DFT results

Q: What does r2SCAN+SOC give for holes in CuGa5S8 (P-42m)?
A: The Seebeck coefficient at 900 K (doping 1e+18 per cm³) is 772 μV/K, the Seebeck coefficient at 900 K (doping 1e+19 per cm³) is 584 μV/K, the Seebeck coefficient at 900 K (doping 1e+20 per cm³) is 385 μV/K and the Seebeck coefficient at 900 K (doping 1e+21 per cm³) is 185 μV/K.

Task: estimate the r2SCAN+SOC result for p-type carriers in ordered KTe0.5S1.5 (P21/c, No. 14) (remark: The holes are so heavy that they may hop rather than move in bands, which the calculation assumes).
Answer: Seebeck coefficient at 900 K (doping 1e+18 per cm³) 824 μV/K, Seebeck coefficient at 900 K (doping 1e+19 per cm³) 626 μV/K, Seebeck coefficient at 900 K (doping 1e+20 per cm³) 427 μV/K and Seebeck coefficient at 900 K (doping 1e+21 per cm³) 229 μV/K

Task: estimate the HSE06+SOC result for holes in MgHg2CdSe4 (I-42m).
Answer: Seebeck coefficient at 900 K (doping 1e+18 per cm³) 666 μV/K, Seebeck coefficient at 900 K (doping 1e+19 per cm³) 483 μV/K, Seebeck coefficient at 900 K (doping 1e+20 per cm³) 290 μV/K and Seebeck coefficient at 900 K (doping 1e+21 per cm³) 131 μV/K

Task: estimate the HSE06+SOC result for p-type carriers in Rh2UO6 (P42/mnm, No. 136).
Answer: Seebeck coefficient at 900 K (doping 1e+18 per cm³) 811 μV/K, Seebeck coefficient at 900 K (doping 1e+19 per cm³) 613 μV/K, Seebeck coefficient at 900 K (doping 1e+20 per cm³) 414 μV/K and Seebeck coefficient at 900 K (doping 1e+21 per cm³) 217 μV/K

Task: estimate the HSE06+SOC result for p-type carriers in Cs3As5O9 (P31m, No. 157).
Answer: Seebeck coefficient at 900 K (doping 1e+18 per cm³) 778 μV/K, Seebeck coefficient at 900 K (doping 1e+19 per cm³) 580 μV/K, Seebeck coefficient at 900 K (doping 1e+20 per cm³) 381 μV/K and Seebeck coefficient at 900 K (doping 1e+21 per cm³) 177 μV/K

Q: What does HSE06+SOC give for p-type carriers in AgZn2F5 (Cmcm, No. 63)?
A: The Seebeck coefficient at 900 K (doping 1e+18 per cm³) is 825 μV/K, the Seebeck coefficient at 900 K (doping 1e+19 per cm³) is 626 μV/K, the Seebeck coefficient at 900 K (doping 1e+20 per cm³) is 428 μV/K and the Seebeck coefficient at 900 K (doping 1e+21 per cm³) is 226 μV/K.

Q: What does r2SCAN+SOC give for p-type carriers in Ag2HgGeS4 (I-42m, No. 121) (remark: The undoped crystal's own electrons and holes change the coefficient by 10 μV/K or more up to 10¹⁸ per cm³ at 600 K and up to 10¹⁹ at 900 K, and the second set's often at heavier doping and lower temperature too. Those values, of which some even have their sign reversed, hang on the gap, and on giving electrons and holes the same relaxation time. r2SCAN usually makes a gap too narrow. HSE06 gives these bands a gap of 1.22 eV)?
A: The Seebeck coefficient at 900 K (doping 1e+18 per cm³) is -179 μV/K, the Seebeck coefficient at 900 K (doping 1e+19 per cm³) is 307 μV/K, the Seebeck coefficient at 900 K (doping 1e+20 per cm³) is 378 μV/K and the Seebeck coefficient at 900 K (doping 1e+21 per cm³) is 192 μV/K.

Q: What does r2SCAN+SOC give for p-type carriers in MgZrN2 (Pnma, No. 62)?
A: The Seebeck coefficient at 900 K (doping 1e+18 per cm³) is 608 μV/K, the Seebeck coefficient at 900 K (doping 1e+19 per cm³) is 410 μV/K, the Seebeck coefficient at 900 K (doping 1e+20 per cm³) is 223 μV/K and the Seebeck coefficient at 900 K (doping 1e+21 per cm³) is 98 μV/K.